r2SCAN+SOC predicts that the (10-10) surface plane of Ag1 F1 in P6_3/mmc (film thickness 13.2 Å) (remark: doubtful) has a work function of 5.3 eV.
r2SCAN+D3(BJ)-ATM predicts that Cu2 In1 Mg1 in P6_3/mmc has a calculated band gap of 0.0 eV.